Nb on Hf's site next to Si on Hf's site in monoclinic HfO2 (P21/c) (charge 0, spin 1/2, about C1 symmetry) was studied in r2SCAN on HSE06 geometries, where its total net spin on hafnium atoms equals 0.07 electrons, its total net spin on niobium atoms equals 0.74 electrons, its total net spin on oxygen atoms equals 0.20 electrons and its total net spin on silicon atoms equals 0.00 electrons.